DFT results

mBEEF predicts that monoclinic Zr3TiMo4Ge4 [No. 6] (remark: doubtful: it includes the strain energy of another functional's geometry) has an excess enthalpy over a mechanical mixture of Pnma ZrMoGe and Pnma TiMoGe of 7.739 meV/atom.